Formula; Symmetry; Case; Method; Result
Ca3PN; Pnma; -; r2SCAN+rVV10; "density 2.66 g/cc; signed distance to the hull of all other phases (positive above) -114 meV atom⁻¹; cohesive energy 4.28 eV atom⁻¹"
Ir2S2BrCl; Pmm2; -; DFT-HSE06; calculated min. direct gap 1.17 eV
SbB₃S₆; P1̄, triclinic; -; DFT-HSE06; calculated min. direct gap 3.40 eV
Mg₂VH₆; P4₂/mnm, tetragonal; -; DFT-r2SCAN; "density 2.05 g/cc; signed distance to the hull of all other phases (positive above) 31 meV atom⁻¹; cohesive energy 2.70 eV atom⁻¹"
Rb₂NaOsO₆; Cc, monoclinic; -; DFT-r2SCAN; "density 5.17 g/cc; cohesive energy 4.20 eV atom⁻¹"
BiF₃; R3̄c, rhombohedral; -; DFT-HSE06; calculated min. direct gap 5.22 eV
LiNiO2; C2; ion: Li, by: vacancy; the learned potential PET-OMat (on structures that it relaxed and DFT didn't); "MLIP energy barrier for lithium migration via the vacancy mechanism 0.88 eV; E_m(V_Li) for 3D percolation (MLIP) 1.12 eV"
Fe₃GaAs; P6̄m2, hexagonal; -; DFT-PBE; "density 7.51 g/cc; cohesive energy 4.16 eV atom⁻¹; electronic density of states at the Fermi level N(E_F) 0.65 per eV per atom"
Li₂RhBi; F4̄3m, cubic; -; DFT-r2SCAN; ΔH_f -0.40 eV atom⁻¹
BaBe₂N₂; I4/mcm, tetragonal; -; DFT-HSE06; calculated E_g 2.33 eV
RaSr2TeO6; I-4; -; DFT-r2SCAN; ΔH_f -2.50 eV atom⁻¹
GdNi₂Ge₂; I4/mmm, tetragonal; -; DFT-PBE; "largest local moment 7.00 μB; μ_0M_s 0.00 T; absolute DOS spin polarization at E_F 0.0 %; lowest energy among non-FM spin configurations, referenced to FM -2 meV per magnetic atom"